Computed values

* non-crystalline In–Ga–Zn oxide with [In]:[Ga]:[Zn] = 10:1:1, 14 O atoms (those within 4 Å of the defect) at an O vacancy holding one H (charge +1; as H on metal; the missing O was bonded to 1 In, 1 Ga and 1 Zn; nearest metals Ga at 1.8 Å, Zn at 2.0 Å, In at 2.2 Å, In at 3.3 Å and In at 3.7 Å): DFT-r2SCAN (remark: not checked against measurements; a learned potential made the glass; the structure isn't a minimum in HSE06; without the cell's charged background, about 0.2 eV higher per unit of positive charge) mean O 1s ΔBE (initial state, same atoms, defective minus defect-free) 0.14 eV